Calculated properties

We ran r2SCAN+rVV10//rev-vdW-DF2 on the reaction H2O* + Cl* → HCl* + OH* on Ru(0001) (remark: the same calculation in rev-vdW-DF2 missed its lab check; only an estimate, as no saddle converged; the top lies below the separated reactants or products) and found that its E<sub>a</sub> relative to separately adsorbed reactants is 1.54 eV.
When the reaction Mo(Cp)* + O* → Mo(cyclo[CCHCHCHCH])* + OH* on Mo(110) is calculated with r2SCAN+rVV10//rev-vdW-DF2 (remark: the same calculation in rev-vdW-DF2 missed its lab check; the barrier may be far too high, as the path may not begin at the reactant's lowest pose), the E<sub>a</sub> relative to separately adsorbed reactants is 1.57 eV.